substrate-free ZrO₂ film 6 cation layers thick, cut parallel to the (-111) plane of the monoclinic P21/c crystal, bare, doped with 1 Ce for Zr per 44 Å² cell, dopants in the second cation layer / one-shot HSE06 on r2SCAN+rVV10 orbitals and geometries (remark: not checked against measurements) / solution energy per cerium atom from fluorite CeO₂, releasing monoclinic ZrO₂: 0.693 eV per Ce